First-principles data

HfTaNbC3 (space group P3m1, No. 156) was studied in HSEsol+SOC, where its calculated band gap equals 0.00 eV. LiZn3 (space group P63/mmc) was studied in GGA-PBEsol, where its e-ph resistivity at 300 K (I ∥ ab) equals 6.404 uOhm cm, its phonon-limited electrical resistivity ρ_c at 300 K equals 6.506 uOhm cm, its e-ph coupling constant equals 0.341 and its electron mean free path at 300 K equals 16.34 nm.